DFT results

Si2CGe [P3m1], neutral Li_i center, 32-atom simulation cell by PBE+D3(BJ) -> DOS within ~0.4 eV of E_F 0.201 states/eV per atom
Pt3Pd3GeSi2 [P31m], neutral Si_Pd center, 27-atom simulation cell by DFT (PBE) -> mean radial displacement of the defect's first coordination shell (positive outward) -0.038 angstrom, maximum atomic displacement in the host lattice 1.216 angstrom
Si9Ge3N16 [P1], neutral Si vacancy (site 7 of 9), 28-atom cell by DFT (PBEsol) -> mean radial displacement of the defect's first coordination shell (positive outward) 0.125 angstrom, maximum atomic displacement in the host lattice 0.292 angstrom
α-silicon nitride, C_N center (site 2 of 4), substituted fraction x = 1/16 by SCAN (remark: doubtful: the moment doesn't fit the electron count, so bands are partly filled on this k-mesh) -> total spin magnetic moment of the cell 0.500 μB, maximum local spin moment 0.211 μB
δ-TiH2 [Fm-3m], (110) surface, 7.7 Å film by DFT (PBEsol) -> γ_surf 1.9 J/m^2
SnGe3 [P3m1], Sb substituting for Sn, 11.1% Sb by DFT (PBEsol) (remark: doubtful) -> DOS within ~0.4 eV of E_F 0.163 states/eV per atom
GeTiO4(100) slab [P-42_1m], slab thickness = 6.8 Å by DFT-LDA -> theoretical VBM–CBM gap 2.2 eV
rhombohedral bismuth selenide [R-3m], two-dimensional (2D) nanosheet, 1L by r2SCAN+D3(BJ) -> cleavage energy 0.3 J/m^2
V2TaMoC4 [C2/m], neutral Va_Mo center, relative to the pure elements, supercell of 32 atoms by DFT (PBE) (remark: doubtful: it includes the strain energy of another functional's geometry) -> E_form 2.5 eV
In6Ga6As2PSb9 [P1] by DFT (PBEsol) -> heat of formation -0.1 eV atom⁻¹
WTaS3Se [P3m1], neutral Vac_S center (site 2 of 6), 36-atom simulation cell by DFT-LDA -> DOS within ~0.4 eV of E_F 0.393 states/eV per atom
Mg3Zn2O5 [I4/mmm], Bi substituting for Mg (site 1 of 2), 1 in 15 by DFT (PBEsol) -> a 3.022 angstrom, c 21.83 angstrom, average nearest-neighbor distance at the 6-coordinate dopant site 2.313 angstrom, per-atom volume change ΔV/V_0 4.874 %